BEEF-vdW predicts that rhombohedral TiTa3V2N6 (titanium tantalum vanadium nitride) (#155) has a ΔEf of -1.07 eV atom⁻¹.

G0W0+BSE gives monoclinic CaPb2WO6 (calcium lead tungsten oxide) (#12) a lowest direct exciton binding energy of 0.447 eV, an excitation energy of the lowest-lying bright excitonic state of 2.731 eV and a n_BSE(589 nm) of 2.752.